Simulation summary

a study of an altermagnet's splitting in HSE06 (with r2SCAN+U+rVV10's k-mesh correction) gives monoclinic ordered CoI₀.₇₅Br₀.₇₅Cl₀.₅ (space group No. 3) (remark: from a coarse k-mesh) an average altermagnetic spin splitting (HSE06) of 0.052 eV.
a test of r2SCAN+U's magnetic order (no splitting calculated) predicts that inverse trirutile Cr₂TeO₆ has an average altermagnetic spin splitting (HSE06) of 0.000 eV.
a study of an altermagnet's splitting in HSE06 (with r2SCAN's k-mesh correction) gives orthorhombic NiPtO₄H₂ (space group No. 43) (remark: from a coarse k-mesh) an average altermagnetic spin splitting (HSE06) of 0.044 eV.
a study of an altermagnet's splitting in HSE06 (with r2SCAN's k-mesh correction) predicts that tetragonal Mn₂KAsTe (space group No. 107) has an average altermagnetic spin splitting (HSE06) of 0.317 eV.
a test of r2SCAN's magnetic order (no splitting calculated) gives lithium niobate-type TiFeO₃ an average altermagnetic spin splitting (HSE06) of 0.000 eV.
a test of r2SCAN+rVV10's magnetic order (no splitting calculated) gives CsMn2F6 (space group P41212) an average altermagnetic spin splitting (HSE06) of 0.000 eV.
a study of an altermagnet's splitting in HSE06 (with r2SCAN's k-mesh correction) predicts that orthorhombic MnLi₂TeSe (space group No. 24) (remark: from a coarse k-mesh) has an average altermagnetic spin splitting (HSE06) of 0.084 eV.
a study of an altermagnet's splitting in HSE06 (with r2SCAN+U's k-mesh correction) gives orthorhombic AlFeLi₂O₄ (space group No. 20) an average altermagnetic spin splitting (HSE06) of 0.019 eV.
a test of r2SCAN+U's magnetic order (no splitting calculated) gives trigonal CoBaO₂ (space group No. 152) an average altermagnetic spin splitting (HSE06) of 0.000 eV.
a study of an altermagnet's splitting in HSE06 (with r2SCAN+U's k-mesh correction) predicts that tetragonal Mn₅H₂F₈ (space group No. 109) (remark: from a coarse k-mesh) has an average altermagnetic spin splitting (HSE06) of 0.190 eV.
a test of r2SCAN's magnetic order (no splitting calculated) gives cubic MoNaF₆ (space group No. 225) an average altermagnetic spin splitting (HSE06) of 0.000 eV.
a study of an altermagnet's splitting in HSE06 (with r2SCAN's k-mesh correction) predicts that monoclinic Cu₂AsO₄F (space group No. 15) has an average altermagnetic spin splitting (HSE06) of 0.052 eV.
a study of an altermagnet's splitting in HSE06 (with r2SCAN's k-mesh correction) gives monoclinic NiCu₃LaBa₃O₈ (space group No. 15) (remark: from a coarse k-mesh) an average altermagnetic spin splitting (HSE06) of 0.031 eV.
a test of r2SCAN's magnetic order (no splitting calculated) predicts that trigonal Pd₃FeTl₂S₆ (space group No. 164) has an average altermagnetic spin splitting (HSE06) of 0.000 eV.
a test of r2SCAN+U's magnetic order (no splitting calculated) gives monoclinic TiFe₂O₄ (space group No. 12) an average altermagnetic spin splitting (HSE06) of 0.000 eV.
a study of an altermagnet's splitting in HSE06 (with r2SCAN's k-mesh correction) gives Sr2TbRuO6 (space group P21/c) (remark: from a coarse k-mesh) an average altermagnetic spin splitting (HSE06) of 0.019 eV.